Calculated properties

| Compound | Space group | Theory | Result |
|---|---|---|---|
| gallium niobium sulfide GaNb4S8 | R3m, no. 160 | HSE06 | calculated least direct gap 0.77 eV |
| CsN3O3Pa2Th | C2/m, no. 12 | HSE06 | calculated band gap 2.8 eV |